{"formula": "amorphous ternary oxide containing indium and zinc in a mole ratio of 5 to 1", "case": "In atom (bonded to 6 O; 3.58 Å from the defect) at an O vacancy (charge +2; the missing O was bonded to 4 In; nearest metals In at 1.8 Å, In at 2.4 Å, In at 2.9 Å, In at 3.0 Å and Zn at 3.2 Å)", "xc": "LAK on r²SCAN geometries", "remark": "such values missed their lab check, which had only other elements; a learned potential made the glass", "¹¹⁵In quadrupolar coupling constant C_Q [MHz]": -204}
{"formula": "amorphous ternary oxide containing indium and gallium in a mole ratio of 3 to 1", "case": "In atom (bonded to 6 O; 2.20 Å from the defect) at an O vacancy (charge +2; the missing O was bonded to 3 In and 1 Ga; nearest metals In at 2.1 Å, In at 2.2 Å, In at 2.6 Å, Ga at 2.6 Å and In at 3.6 Å)", "xc": "r2SCAN meta-GGA", "remark": "such values missed their lab check, which had only other elements; a learned potential made the glass", "¹¹⁵In quadrupolar coupling constant C_Q [MHz]": 152, "EFG asymmetry parameter η": 0.44}
{"formula": "amorphous phase of In-Ga-Zn-O with 1:2:1 cation stoichiometry", "case": "In atom (bonded to 4 O; 2.56 Å from the defect) at interstitial H (charge +1; as a hydroxyl; nearest metals Ga at 2.4 Å, Ga at 2.5 Å, In at 2.6 Å, Ga at 2.7 Å and In at 3.0 Å)", "xc": "HSE06 on r²SCAN geometries", "remark": "such values missed their lab check, which had only other elements; a learned potential made the glass", "¹¹⁵In quadrupolar coupling constant C_Q [MHz]": -301}
{"formula": "amorphous ternary oxide containing indium and zinc in a mole ratio of 2 to 1", "case": "In atom (bonded to 6 O at 2.13 to 2.32 Å), non-defective cell, melt-quench realization 6", "xc": "r2SCAN meta-GGA", "remark": "such values missed their lab check, which had only other elements; a learned potential made the glass", "¹¹⁵In quadrupolar coupling constant C_Q [MHz]": -174, "EFG asymmetry parameter η": 0.32}
{"formula": "amorphous InGaZnO4", "case": "In atom (neighbours O at 2.06, 2.07, 2.16 and 2.21 Å; H at 1.84 Å; nearest metal In at 3.24 Å; 1.84 Å from the defect) at an O vacancy holding two H (charge 0; as one H on metal and a hydroxyl; the missing O was bonded to 3 In; nearest metals In at 2.0 Å, In at 2.2 Å, In at 2.3 Å, Zn at 3.0 Å and In at 3.2 Å)", "xc": "LAK on r²SCAN geometries", "remark": "such values missed their lab check, which had only other elements; a learned potential made the glass; includes a lasting rearrangement of the glass; the sign means little, as η is near 1", "¹¹⁵In quadrupolar coupling constant C_Q [MHz]": -80, "EFG asymmetry parameter η": 0.89}
{"formula": "amorphous ternary oxide containing indium and gallium in a mole ratio of 1 to 1", "case": "In atom (bonded to 5 O at 2.08 to 2.33 Å), non-defective cell, melt-quench realization 6", "xc": "r2SCAN meta-GGA", "remark": "such values missed their lab check, which had only other elements; a learned potential made the glass", "¹¹⁵In quadrupolar coupling constant C_Q [MHz]": -180, "EFG asymmetry parameter η": 0.56}
{"formula": "amorphous phase of In-Ga-Zn-O with 1:1:2 cation stoichiometry", "case": "In atom (bonded to 6 O; to 5 O without the defect; 3.43 Å from the defect) at an O vacancy (charge +2; the missing O was bonded to 4 In; nearest metals In at 2.3 Å, In at 2.4 Å, In at 2.4 Å, Zn at 2.8 Å and In at 3.3 Å)", "xc": "LAK on r²SCAN geometries", "remark": "such values missed their lab check, which had only other elements; a learned potential made the glass; includes a lasting rearrangement of the glass; the sign means little, as η is near 1", "¹¹⁵In quadrupolar coupling constant C_Q [MHz]": 257}
{"formula": "amorphous ternary oxide containing indium and zinc in a mole ratio of 1 to 2", "case": "In atom (bonded to 5 O and 1 H; to 6 O without the defect; 2.04 Å from the defect) at an O vacancy holding one H (charge -1; as H on metal; the missing O was bonded to 3 In and 1 Zn; nearest metals In at 2.2 Å, In at 2.2 Å, Zn at 2.3 Å, In at 2.3 Å and In at 3.1 Å)", "xc": "r2SCAN meta-GGA", "remark": "such values missed their lab check, which had only other elements; a learned potential made the glass; it may ionize in a larger cell; metals trap two of the electrons, and in HSE06 such forms are almost never as stable as charge +1", "¹¹⁵In quadrupolar coupling constant C_Q [MHz]": -279, "EFG asymmetry parameter η": 0.44}
{"formula": "amorphous In-Ga-Zn oxide (In:Ga:Zn = 3:1:1)", "case": "In atom (bonded to 6 O at 2.11 to 2.36 Å), defect-free, quenched sample 5", "xc": "HSE06 on r²SCAN geometries", "remark": "such values missed their lab check, which had only other elements; a learned potential made the glass; the sign means little, as η is near 1", "¹¹⁵In quadrupolar coupling constant C_Q [MHz]": 166}
{"formula": "amorphous phase of In-Ga-Zn-O with 5:1:3 cation stoichiometry", "case": "In atom (bonded to 5 O; to 6 O without the defect; 2.74 Å from the defect) at an O vacancy (charge +2; the missing O was bonded to 2 In and 2 Zn; nearest metals Zn at 2.4 Å, In at 2.6 Å, Zn at 2.6 Å, In at 2.7 Å and In at 3.3 Å)", "xc": "r2SCAN meta-GGA", "remark": "such values missed their lab check, which had only other elements; a learned potential made the glass; includes a lasting rearrangement of the glass", "¹¹⁵In quadrupolar coupling constant C_Q [MHz]": -309, "EFG asymmetry parameter η": 0.60}
{"formula": "amorphous In2O3", "case": "In atom (bonded to 6 O at 2.03 to 2.41 Å), non-defective cell, melt-quench realization 6", "xc": "r2SCAN meta-GGA", "remark": "such values missed their lab check, which had only other elements; a learned potential made the glass", "¹¹⁵In quadrupolar coupling constant C_Q [MHz]": 288, "EFG asymmetry parameter η": 0.58}
{"formula": "amorphous phase of In-Ga-Zn-O with 10:1:1 cation stoichiometry", "case": "In atom (bonded to 6 O at 2.12 to 2.23 Å), non-defective cell, melt-quench realization 5", "xc": "r2SCAN meta-GGA", "remark": "such values missed their lab check, which had only other elements; a learned potential made the glass", "¹¹⁵In quadrupolar coupling constant C_Q [MHz]": 110, "EFG asymmetry parameter η": 0.35}
{"formula": "amorphous In-Ga-Zn oxide (In:Ga:Zn = 4:1:1)", "case": "In atom (bonded to 6 O; 3.87 Å from the defect) at interstitial H (charge -1; as H on metal; nearest metals In at 1.9 Å, In at 2.0 Å, In at 2.7 Å, In at 2.9 Å and In at 3.5 Å)", "xc": "LAK on r²SCAN geometries", "remark": "such values missed their lab check, which had only other elements; a learned potential made the glass; usually not the lowest form at this charge", "¹¹⁵In quadrupolar coupling constant C_Q [MHz]": -209}
{"formula": "amorphous ternary oxide containing indium and gallium in a mole ratio of 2 to 1", "case": "In atom (bonded to 6 O at 2.10 to 2.38 Å), non-defective cell, melt-quench realization 4", "xc": "r2SCAN meta-GGA", "remark": "such values missed their lab check, which had only other elements; a learned potential made the glass", "¹¹⁵In quadrupolar coupling constant C_Q [MHz]": -168, "EFG asymmetry parameter η": 0.64}
{"formula": "amorphous phase of In-Ga-Zn-O with 2:1:1 cation stoichiometry", "case": "In atom (with a share of the trapped electrons; neighbours O at 2.12, 2.15, 2.18 and 2.29 Å; nearest metal Ga at 2.66 Å; 1.68 Å from the defect) at an O vacancy with one H 3.4 Å away (charge -1; as H on metal; the missing O was bonded to 3 In and 1 Zn; the metals nearest to the vacant site are Ga at 1.6 Å, In at 1.7 Å, In at 2.4 Å, Zn at 3.0 Å and In at 3.6 Å)", "xc": "LAK on r²SCAN geometries", "remark": "such values missed their lab check, which had only other elements; a learned potential made the glass; metals trap two of the electrons, and in HSE06 such forms are almost never as stable as charge +1", "¹¹⁵In quadrupolar coupling constant C_Q [MHz]": -220, "EFG asymmetry parameter η": 0.47}
{"formula": "amorphous phase of In-Ga-Zn-O with 1:4:1 cation stoichiometry", "case": "In atom (with a share of the trapped electrons; neighbours O at 2.20, 2.22, 2.26, 2.30 and 2.43 Å; nearest metal Ga at 2.76 Å; 2.92 Å from the defect) at interstitial H (charge -1; as a hydroxyl; nearest metals Ga at 2.4 Å, Zn at 2.4 Å, Ga at 2.5 Å, Ga at 2.5 Å and In at 2.8 Å)", "xc": "HSE06 on r²SCAN geometries", "remark": "such values missed their lab check, which had only other elements; a learned potential made the glass; metals trap two of the electrons, and in HSE06 such forms are almost never as stable as charge +1", "¹¹⁵In quadrupolar coupling constant C_Q [MHz]": -255, "EFG asymmetry parameter η": 0.51}